Computed values

Within DFT-r2SCAN, YBeF5 (space group C2/c) is found to have an atomic volume of 15 Å³/atom.
BaCuAs2O7 (space group P21/c) was studied in DFT-r2SCAN, where its atomic volume equals 15 Å³/atom.
Cs2UNb3O12 (space group R-3m) was studied in DFT-r2SCAN, where its atomic volume equals 17 Å³/atom.
Within DFT-r2SCAN, La6Zn23Ge (space group Fm-3m) is found to have an atomic volume of 19 Å³/atom.